Simulation summary

Ba2CdSnH8 (space group No. 99) (biaxial ε∥ = -2%, (001) plane) was studied in PBE+D3(BJ), where its theoretical electronic band gap equals 0.00 eV. Within PBE, SrZrZn6Ge3 (space group No. 174) (remark: doubtful: it includes the strain energy of another functional's geometry) is found to have an E_form of -0.24 eV atom⁻¹. Within LDA, In3GaP2As2 (space group P-4m2) is found to have a theoretical electronic band gap of 0.00 eV. Within PBE, Ba4CaO5 (space group No. 139) is found to have a volume per atom of 20.8 Å^3/atom.